DFT results

At the DFT-PBE level, LiGaO2 (P3m1) shows a density of 4.020 g/cm3, a ⟨dNN⟩ of 1.857 angstrom, a lattice constant a of 3.159 angstrom, a c lattice constant of 5.195 angstrom and an average distance from the Li site to its 4 nearest neighbors of 1.962 angstrom. Experimentally, LiGaO2 (orthorhombic, class 2mm, Pna21) has a density of 4.19 g/cm³. At the DFT-PBEsol level, Ir2PtNi (P3m1, no. 156) shows a density of 19.51 g/cm3, a ⟨dNN⟩ of 2.594 angstrom, a lattice constant a of 2.703 angstrom, a c lattice constant of 8.586 angstrom and an average distance from the Ir site to its 12 nearest neighbors of 2.686 angstrom. According to DFT-PBEsol, Au2CoIn (P3m1) has a density of 14.27 g/cm3, a ⟨dNN⟩ of 2.698 angstrom, a lattice constant a of 2.959 angstrom, a c lattice constant of 8.711 angstrom and an average distance from the Co site to its 12 nearest neighbors of 2.795 angstrom. According to rev-vdW-DF2, Cd2Bi2Te5 (P-3m1, no. 164) has a density of 6.998 g/cm3, a ⟨dNN⟩ of 2.984 angstrom, a lattice constant a of 4.525 angstrom, a c lattice constant of 17.14 angstrom and an average distance from the Cd site to its 3 nearest neighbors of 2.773 angstrom. At the DFT-PBE level, LiAlSn2O6 (Pmm2) shows a density of 4.834 g/cm3, a ⟨dNN⟩ of 1.968 angstrom, a lattice constant a of 3.324 angstrom, a cell parameter along the b axis of 9.550 angstrom, a c lattice constant of 3.975 angstrom and an average distance from the Sn site to its 5 nearest neighbors of 2.040 angstrom. At the DFT-PBE level, ZrCo2H4 (I41/a, no. 88) shows a density of 6.662 g/cm3, a ⟨dNN⟩ of 1.708 angstrom, a lattice constant a of 5.227 angstrom, a c lattice constant of 7.778 angstrom and an average distance from the Co site to its 4 nearest neighbors of 1.672 angstrom. At the DFT-r2SCAN level, HfSnS4 (C2/c, no. 15) shows a density of 4.803 g/cm3, a ⟨dNN⟩ of 2.466 angstrom, a lattice constant a of 10.06 angstrom, a cell parameter along the b axis of 10.09 angstrom, a c lattice constant of 12.58 angstrom and a lattice angle β of the conventional cell of 112.9 °. At the DFT-PBEsol level, In3GaN4 (P-43m, no. 215) shows a density of 6.814 g/cm3, a ⟨dNN⟩ of 2.041 angstrom, a lattice constant a of 4.857 angstrom and an average distance from the N site to its 4 nearest neighbors of 2.106 angstrom. According to DFT-r2SCAN, Nb4CAs3 (P3m1, no. 156) has a density of 7.855 g/cm3, a ⟨dNN⟩ of 2.501 angstrom, a lattice constant a of 3.348 angstrom, a c lattice constant of 26.50 angstrom and an average distance from the As site to its 6 nearest neighbors of 2.634 angstrom. At the DFT-PBE level, PdCuIn (P3m1, no. 156) shows a density of 9.666 g/cm3, a ⟨dNN⟩ of 2.668 angstrom, a lattice constant a of 4.378 angstrom, a c lattice constant of 2.948 angstrom and an average distance from the Pd site to its 11 nearest neighbors of 2.868 angstrom. At the rev-vdW-DF2 level, WMoBi2I2 (P-6m2) shows a density of 10.36 g/cm3, a ⟨dNN⟩ of 2.856 angstrom, a lattice constant a of 3.414 angstrom, a c lattice constant of 15.12 angstrom and an average distance from the Bi site to its 3 nearest neighbors of 2.882 angstrom. At the DFT-PBE level, CdCoO2 (R3m, no. 160) (remark: not the ground state) shows a density of 5.926 g/cm3, a ⟨dNN⟩ of 2.018 angstrom, a lattice constant a of 3.393 angstrom, a c lattice constant of 17.15 angstrom and an average distance from the Co site to its 4 nearest neighbors of 2.008 angstrom. At the DFT-PBE level, Sn4Se3S (Pm-3m, no. 221) shows a density of 5.704 g/cm3, a ⟨dNN⟩ of 3.003 angstrom, a lattice constant a of 6.005 angstrom and an average distance from the Sn site to its 6 nearest neighbors of 3.003 angstrom. According to DFT-PBE, TiWSe2 (P-3m1, no. 164) has a density of 9.564 g/cm3, a ⟨dNN⟩ of 2.591 angstrom, a lattice constant a of 3.367 angstrom, a c lattice constant of 6.892 angstrom and an average distance from the W site to its 6 nearest neighbors of 2.611 angstrom. According to DFT-PBEsol, SiSn (R3m, no. 160) has a density of 4.530 g/cm3, a ⟨dNN⟩ of 2.592 angstrom, a lattice constant a of 4.235 angstrom, a c lattice constant of 93.56 angstrom and an average distance from the Sn site to its 4 nearest neighbors of 2.595 angstrom. At the DFT-PBEsol level, ZrWSi4 (F222, no. 22) shows a density of 7.291 g/cm3, a ⟨dNN⟩ of 2.551 angstrom, a lattice constant a of 4.812 angstrom, a cell parameter along the b axis of 8.461 angstrom, a c lattice constant of 8.668 angstrom and an average distance from the Zr site to its 14 nearest neighbors of 2.878 angstrom.